{"compound": "SbC2N2F5(1 3 0) surface", "space_group": "Cmcm", "method": "r2SCAN+rVV10", "specific surface energy [J/m^2]": 0.17}
{"compound": "La4Sb2O(1 1 2) surface", "space_group": "I4/mmm", "method": "RPBE", "N adsorption energy (RPBE) [eV]": -2.34}
{"compound": "Sr2MgHgP2F2", "space_group": "P-4m2", "system": "vacancy on the F sublattice (VF)", "method": "the study of a defect in DD-RSH-CAM (with r2SCAN+rVV10's lattice and size correction)", "depth of the defect donor level below the conduction band edge (DD-RSH-CAM functional) [eV]": 0.52, "DD-RSH-CAM energy separation between the deepest anion vacancy level and the nearer band edge [eV]": 0.52}
{"compound": "NdYC", "space_group": "R-3m", "method": "rev-vdW-DF2", "cell volume per atom [Å³ per atom]": 23.8}
{"compound": "Ag2MnSiSe4", "space_group": "Pmn21", "method": "r2SCAN+rVV10", "bulk modulus [GPa]": 51}
{"compound": "thallium(I) sulfide (Tl2S)", "space_group": "Fd-3m", "method": "DFT-HSE06", "calculated direct gap Eg^dir [eV]": 0.74, "calculated band gap in the presence of spin-orbit coupling [eV]": 0.63, "lab value": "Tl2S (R-3): band gap = 1.2 eV, band gap = 1.0 eV (approximate)"}
{"compound": "EuAg7Cd4InSn3Te12S4", "space_group": "P1", "method": "r2SCAN+rVV10", "ΔEf [eV per atom]": -0.37}
{"compound": "Zr4Ni3Ge(1 0 -2) surface", "space_group": "Pm", "system": "nonmagnetic calculation", "method": "DFT-PBEsol", "specific surface energy [J/m^2]": 1.92}
{"compound": "Gd3Si2O8Br", "space_group": "Ima2", "method": "DFT-r2SCAN", "crystal density [g/cc]": 6.16, "energy above the lowest-energy combination of other phases [meV atom⁻¹]": 0, "E_coh per atom [eV per atom]": 6.63}
{"compound": "SrTm2O4", "space_group": "Cmcm", "system": "interstitial H", "method": "derived from HSE06, and from the study of a defect (r2SCAN, against HSE06's band edges)", "remark": "4f levels left out", "energy of formation of singly positively charged hydrogen with the Fermi energy at the hydrogen donor level [eV]": 1.83}
{"compound": "Ag5Cl", "space_group": "P-3m1", "method": "DFT-r2SCAN", "crystal density [g/cc]": 8.78, "energy above the lowest-energy combination of other phases [meV atom⁻¹]": 144, "E_coh per atom [eV per atom]": 2.68, "N(EF) [per eV per atom]": 0.22}
{"compound": "TiAl2Ge", "space_group": "Cmcm", "method": "DFT-r2SCAN", "ΔEf [eV per atom]": -0.25}